Computed values

transition-state theory on rev-vdW-DF2//r2SCAN+rVV10 (no better than guessing on published processes) gives the initial uptake of HfCl4 after the inhibitor butanal (100 Pa; a layer with a one-molecule gap in each cell wherever it stays) on bare Co(0001) as against amorphous SiO2 with 4.1 × 10¹⁴ OH/cm² (precursor pressure of 10 Pa) (remark: this method missed its lab check on sticking probabilities; first steps on ideal surfaces, not a film's selectivity; one patch of a glass that a learned potential made; the slab has a lower form; this approach missed its lab check on selectivity; uptake on Co(0001) is rough) a log10 of the Co(0001)/SiO2 uptake rate ratio at 150 °C of -13.1, a log10 of the Co(0001)/SiO2 uptake rate ratio at 250 °C of -11.0 and a log10 of the Co(0001)/SiO2 uptake rate ratio at 350 °C of -10.2.